Calculated properties

compound  symmetry  system  theory  remark  result
wurtzite AlN  P6_3mc, #186  sulfur replacing nitrogen paired with titanium replacing aluminum (S_N–Ti_Al), charge 0, spin 1, about C3v symmetry, nucleus: Al with 4 N at 1.86 to 1.94 Å, 2.72 Å from the atom with the most spin, mean of 3 alike  PBEsol on HSE06 geometries  -  quadrupole coupling eQVzz/h of ²⁷Al 2.64 MHz; net spin on the atom (in its Voronoi cell) 0.036 electrons
α-Al2O3  R-3c  C on Al's site next to La on Al's site, charge +2, spin 1/2, about C1 symmetry, nucleus: Al with 6 O at 1.84 to 1.97 Å, 3.75 Å from the atom with the most spin  r2SCAN on HSE06 geometries  the sign means little, as η is near 1  quadrupole coupling eQVzz/h of ²⁷Al -1.81 MHz